First-principles data

Compound	Case	Theory	Remark	Result
bare Si(100) in the p(2×2) buckled-dimer reconstruction	Si atom (bonded to 2 C and 2 Cl) of intact adsorbed SiMe2Cl2, coverage 0.85 × 10¹⁴ cm⁻²	r2SCAN+rVV10	at best metastable, as a reacted form is lower	d(Si–C) 1.84 Å; minimum bond distance r_min(Si–Cl) 2.05 Å; largest bond length d(Si–Cl) 2.14 Å; height h above the top non-H atom of the adsorbate-free slab 3.3 Å
MgO(100) (clean surface)	Si atom (bonded to 3 C and Cl) of intact adsorbed SiMe3Cl, coverage 0.71 × 10¹⁴ cm⁻²	r2SCAN+rVV10	at best metastable, as a reacted form is lower	d(Si–C) 1.86 Å; d(Si–Cl) 2.10 Å; height h above the top non-H atom of the adsorbate-free slab 3.8 Å